First-principles data

crystal	space group	case	functional	remark	result
KNaBr2F8	I422	neutral Li interstitial, 24-atom cell	PBE	-	total spin magnetic moment of the cell 1 Bohr magnetons; maximum local spin moment 0.436 Bohr magnetons
(010)-oriented CoPd2Ni3 surface	Amm2	5.6 Å thick film	EAM (force field)	-	surface energy 1.71 J m⁻²
GaAl2Sb3	-	film, in (11-20) orientation,, approx. thickness: 9 Å, orientation: {110} (parent cubic basis), substitution: P for outermost Sb	HSE06@PBE	-	computed smallest valence-to-conduction band gap at the same k-point 1.212 eV
(100)-oriented Si5C surface	I-4m2	hydrogen-terminated film, 5.4 Å thick	r2SCAN	-	ionization potential 4.27 eV
Zn4Se3Te	P1	-	TASK	-	me* 0.18 mₑ
Pd3PtSe4S4	P-1	-	revPBE	doubtful: it includes the strain energy of another functional's geometry	energy of mixing ΔE_mix (reference states: PdSeS and PtSeS, both in space group P21/c) -0.216 meV atom⁻¹
(001)-oriented ε-FeSi-type NiSi surface	-	6.7 Å thick film	LDA	-	DOS within ~0.2 eV of EF 0.378 states/eV per atom
R8 Ge	-	Al(Ge) defect (site 1 of 2), 1 out of 32	optB86b-vdW	doubtful: it includes the strain energy of another functional's geometry	substitution energy E_sub 0.06 eV